DFT results

| Compound | Symmetry | Case | Theory | Result |
|---|---|---|---|---|
| MgCd<sub>2</sub>SeTe<sub>2</sub> | C2, no. 5 | neutral native Cd interstitial (Cd<sub>i</sub>), 24-site supercell | DFT (PBEsol) | computed ε(lowest unoccupied) − ε(highest occupied) 0.000 eV |
| Ca4LuB3O10 | Cm | neutral B vacancy (site 2 of 2), 36-atom cell | DD-RSH-CAM | computed ε(lowest unoccupied) − ε(highest occupied) 4.664 eV; net spin magnetization integrated over the cell 1 Bohr magnetons; maximum site-projected spin moment 0.790 Bohr magnetons |
| SrI2-type EuI<sub>2</sub> | - | neutral vacant I site (VI) (3-fold site), 24-site supercell | HSE06 hybrid DFT | computed ε(lowest unoccupied) − ε(highest occupied) 0.837 eV; net spin magnetization integrated over the cell 57 Bohr magnetons; maximum site-projected spin moment 7.049 Bohr magnetons |
| UMnO4 | Imma | - | HSE06 hybrid DFT | computed ε(lowest unoccupied) − ε(highest occupied) 1.080 eV; maximum site-projected spin moment 4.447 Bohr magnetons |
| GeSi<sub>2</sub> | P2<sub>1</sub>/m, no. 11 | neutral vacant Si site (VSi) (site 3 of 4), 48-site supercell | HSE06 hybrid DFT | computed ε(lowest unoccupied) − ε(highest occupied) 0.000 eV |
| Ga2Al5P4Sb3 | R3m | - | SOGGA | computed ε(lowest unoccupied) − ε(highest occupied) 0.000 eV |
| GdNbO4 | C2/c | P substituting for O (3-fold site), 1 in 16 | r²SCAN50 | computed ε(lowest unoccupied) − ε(highest occupied) 4.194 eV; maximum site-projected spin moment 6.988 Bohr magnetons |
| BaTi2Nb2O6 | P4/mmm | neutral O interstitial, 33-atom cell | HSE03 | computed ε(lowest unoccupied) − ε(highest occupied) 0.000 eV |